{"compound": "Al(CH3)Br2 adsorbed on the Al-terminated Al3Ta(110) surface", "method": "rev-vdW-DF2", "d_min(Al–Ta), adsorbate Al to surface Ta [Å]": 2.80, "shortest bond from adsorbate Al to surface Al [Å]": 2.99, "d_min(Br–Al), adsorbate Br to surface Al [Å]": 2.51, "adsorbate Al–Br bond length [Å]": 2.58, "adsorbate Al–C bond length [Å]": 1.98, "adsorbate C–H bond length [Å]": 1.10}